AlUSi in P6_3/mmc by r²SCAN => crystallographic density D_x 7.99 g/cc, energy relative to competing phases 17 meV per atom, E_coh 4.93 eV per atom, density of states at the Fermi level 0.40 per eV per atom